Computed values

- MnNi3Pt in I4mm: MACE-MPA-0 (machine-learned potential) (remark: not the ground state) C11 139.1 GPa, C12 199.2 GPa, C13 167.6 GPa, C33 246.1 GPa, C44 110.2 GPa
- InAl4NAs4 in R3m: PET-OMat-S (machine-learned potential) C11 -415.2 GPa, C12 569.6 GPa, C13 40.95 GPa, C33 153.8 GPa, C44 -12.57 GPa
- Ba2TlSbO6 in R-3: r2SCAN meta-GGA (remark: doubtful: the cell is unstable against strain in DFT) C11 163.6 GPa, C12 142.0 GPa, C13 85.89 GPa, C33 215.7 GPa, C44 34.15 GPa
- PtTi in P213, with the lattice vectors of PtAl: EAM (force field) C11 173.0 GPa, C12 244.2 GPa, C44 24.51 GPa
- Mg4Pt2PdAg in R-3m: EAM (force field) C11 191.0 GPa, C12 87.94 GPa, C13 59.16 GPa, C33 214.6 GPa, C44 24.20 GPa
- Cs2LiRuC6N6 in Fm-3m: MACE-MPA-0 (machine-learned potential) C11 61.97 GPa, C12 26.68 GPa, C44 -4.14 GPa
- Ni2Cu2InSb in P-6m2: PET-OMat-S (machine-learned potential) (remark: doubtful: the cell is unstable against strain in DFT) C11 110.9 GPa, C12 190.4 GPa, C13 63.71 GPa, C33 202.1 GPa, C44 14.24 GPa
- TaPd in P4/nmm: SevenNet-0 (machine-learned potential) C11 218.6 GPa, C12 223.8 GPa, C13 180.2 GPa, C33 266.4 GPa, C44 32.23 GPa
- Ti2PdAg in Fm-3m: PET-OMat-S (machine-learned potential) (remark: doubtful: the cell is unstable against strain in DFT) C11 112.6 GPa, C12 123.1 GPa, C44 41.04 GPa
- LiN3 in R-3m: DFT (PBEsol) (remark: doubtful: the cell is unstable against strain in DFT) C11 58.29 GPa, C12 19.12 GPa, C13 17.57 GPa, C33 165.8 GPa, C44 -15.59 GPa
- LaSn in Pm-3m: r2SCAN meta-GGA (remark: doubtful: the cell is unstable against strain in DFT) C11 -12.42 GPa, C12 86.32 GPa, C44 -23.26 GPa
- KIn3As2Se2 in P-4m2: r2SCAN meta-GGA (remark: doubtful: the cell is unstable against strain in DFT) C11 71.64 GPa, C12 12.92 GPa, C13 29.50 GPa, C33 63.71 GPa, C44 -20.56 GPa
- Ni5Al in P4/mmm: PET-OMat-S (machine-learned potential) (remark: doubtful: the cell is unstable against strain in DFT) C11 163.3 GPa, C12 215.6 GPa, C13 165.0 GPa, C33 248.4 GPa, C44 124.7 GPa
- IrGa in P63/mmc: PET-MAD-S 1.6 (machine-learned potential) (remark: doubtful: the cell is unstable against strain in DFT) C11 178.5 GPa, C12 200.0 GPa, C13 143.8 GPa, C33 425.6 GPa, C44 129.8 GPa
- RbCl3 in R-3m, on the lattice of KCl3: r2SCAN meta-GGA C11 14.96 GPa, C12 18.72 GPa, C13 19.34 GPa, C33 29.47 GPa, C44 -4.62 GPa
- ZrPdAuTl in F-43m: PET-OMat-S (machine-learned potential) C11 103.2 GPa, C12 113.4 GPa, C44 41.63 GPa
- MnTe in I4/m: DFT (PBEsol) (remark: doubtful: the cell is unstable against strain in DFT) C11 43.62 GPa, C12 73.79 GPa, C13 39.07 GPa, C33 119.1 GPa, C44 39.37 GPa
- Au2NiSn in R3m: SevenNet-0 (machine-learned potential) C11 119.1 GPa, C12 105.7 GPa, C13 80.41 GPa, C33 84.63 GPa, C44 3.60 GPa
- Zr4W in I4/m: EAM (force field) C11 164.2 GPa, C12 52.68 GPa, C13 112.1 GPa, C33 178.5 GPa, C44 75.74 GPa
- MnCoGe in I4mm: DFT (PBEsol) (remark: doubtful) C11 205.2 GPa
- RbLiMoO4 in P63: HSE06 hybrid DFT (remark: doubtful: the cell is unstable against strain in DFT) C11 38.04 GPa, C12 13.77 GPa, C13 13.37 GPa, C33 54.18 GPa, C44 -4.41 GPa
- Na4Co3IrTe8 in R-3m: SevenNet-l3i5 (machine-learned potential) C11 49.88 GPa, C12 29.28 GPa, C13 30.41 GPa, C33 78.37 GPa, C44 -13.44 GPa
- Pd6Te5S in R32: DFT (PBEsol) (remark: doubtful: the cell is unstable against strain in DFT) C11 121.0 GPa, C12 146.8 GPa, C13 90.35 GPa, C33 177.5 GPa, C44 14.43 GPa
- Zr2VCu3 in P4/mmm: PET-OMat-S (machine-learned potential) C11 109.7 GPa, C12 125.8 GPa, C13 120.5 GPa, C33 136.3 GPa, C44 49.56 GPa
- Co2PtPd in P4/nmm: DFT (PBEsol) C11 432.8 GPa, C12 100.1 GPa, C13 182.2 GPa, C33 320.8 GPa, C44 138.3 GPa, isotropic Poisson ratio (VRH) 0.294
- Sc4Ag4Te7Se in R3m: PET-OMAD-S (machine-learned potential) C11 84.25 GPa, C12 33.48 GPa, C13 42.01 GPa, C33 90.41 GPa, C44 -25.45 GPa
- LuFe2CoC in P4/mmm: r2SCAN meta-GGA (remark: doubtful: the cell is unstable against strain in DFT) C11 95.27 GPa, C12 181.1 GPa, C13 81.94 GPa, C33 228.4 GPa, C44 -86.93 GPa
- CS2 in P42/mnm, at 4 GPa: optB88-vdW C11 30.58 GPa, C12 31.21 GPa, C13 21.72 GPa, C33 40.36 GPa, C44 10.40 GPa
- EuCuTeF in P4/nmm: DFT (PBEsol) (remark: doubtful: the cell is unstable against strain in DFT) C11 114.3 GPa, C12 35.97 GPa, C13 49.09 GPa, C33 69.41 GPa, C44 -155.8 GPa
- AgHg2LaBi2 in P-3m1: MACE-MPA-0 (machine-learned potential) C11 56.39 GPa, C12 61.55 GPa, C13 40.39 GPa, C33 59.88 GPa, C44 6.76 GPa
- ZnPb4S4Se in R3m: PET-OMAD-S (machine-learned potential) C11 26.65 GPa, C12 89.49 GPa, C13 43.10 GPa, C33 86.17 GPa, C44 4.30 GPa
- WRuCu in I4mm: SG4 (remark: doubtful: the cell is unstable against strain in DFT) C11 262.9 GPa, C12 308.9 GPa, C13 218.9 GPa, C33 390.8 GPa, C44 142.6 GPa